Calculated properties

formula & symmetry & method & remark & average DOS within approximately ±0.4 eV of the Fermi level [states/eV per atom] \\
\hline
SnIn & P4/mmm & PBE & - & 0.517 \\
Hf2LuB6 & R-3m & PBE & - & 0.160 \\
face-centered cubic rhodium metal & - & r2SCAN & - & 1.336 \\
InSn3 & I4/mmm & PBEsol & doubtful: the k-mesh, or the interpolation on it, may be too coarse & 0.467 \\